SeOCl2 (No. 11) by HSE12 -> calculated band gap 4.79 eV
MoAs (Cmcm) by r²SCAN -> calculated band gap 0.00 eV
Al2MnCr (No. 123) by PBEsol+SOC -> calculated band gap 0.00 eV
Sc2CI2 (No. 164), -1.5% (0001) biaxial strain, out-of-plane dimension fixed by M06-SX -> calculated band gap 0.68 eV
NbC2 (No. 191), cell parameters taken from NbB2 by r²SCAN -> calculated band gap 0.00 eV
RuO4 (No. 15), +2% (001) biaxial strain, out-of-plane dimension fixed by DD-r2SCANH -> calculated band gap 4.86 eV
PtHf3S8 (No. 164) by M06-SX -> calculated band gap 1.78 eV
α-SrSiO3 (No. 15), ε_[010] = +1.2%, uniaxial by r2SCAN+D3(BJ) -> calculated band gap 5.27 eV
δ′-NbN (No. 194), applied [0001]–[1-100] shear of +2.25% by GGA-PBEsol -> calculated band gap 0.00 eV; vs experiment: unstrained NbN (phase not stated): band gap = 0 eV (a metal, no gap)
CuAuPtSc (No. 47) by optB88-vdW -> calculated band gap 0.00 eV
Al2CuCo (No. 67) by N12 -> calculated band gap 0.00 eV
hexagonal TiB2, applied [1-100]–[11-20] shear of +1.12% by HSE -> calculated band gap 0.00 eV; vs experiment: unstrained TiB2 (P6/mmm): band gap = 0 eV (a metal, no gap)
GaBiSe2Te (No. 160), pressurized to 8 GPa by DFT-LDA -> calculated band gap 0.00 eV
Ag2ZnSiSe2Te2 (C2), on the lattice of Ag2CdSiSe2Te2 by GGA-PBEsol (remark: doubtful: the gap is so narrow that the bands may be crossed or inverted) -> calculated band gap 0.08 eV
Ni9Mn2Hf (No. 139), ordered, space group I4/mmm, 56% unlike pairs by r²SCAN -> calculated band gap 0.00 eV
Cu5Ni (No. 10) by HSE -> calculated band gap 0.00 eV
FeAlAu2O4 (No. 166) by HISS (remark: doubtful) -> calculated band gap 1.45 eV
CuAlSSe (I212121), +1% biaxial strain in the (010) plane by GLLB-SC -> calculated band gap 3.10 eV
Mg4RbSb3 (No. 123) by r2SCAN+D4 -> calculated band gap 1.14 eV
Pb (No. 223) by rSCAN -> calculated band gap 0.00 eV; vs experiment: Pb (phase not stated): band gap = 0 eV (a metal, no gap)
W3TaS5Te3 (No. 156) by r²SCAN -> calculated band gap 0.00 eV
InPt4 (No. 74) by HSE03 -> calculated band gap 0.00 eV
ordered In0.75Ga0.25P0.75Sb0.25 (No. 8), ε_[010] = +3%, uniaxial by r2SCAN0 -> calculated band gap 1.19 eV
Mg2CdZnTe4 (Cm), -1.5% uniaxial strain along [001], other dimensions held by GW (G₀W₀@PBEsol) -> calculated band gap 2.33 eV